{"compound": "CoPt₂Ni₄", "system": "(100)-oriented slab, around 8 Å in thickness, indices relative to the ordered structure's axes, outermost Pt exchanged for Fe", "method": "PBEsol+DMFT", "theoretical energy band gap [eV]": 0.0}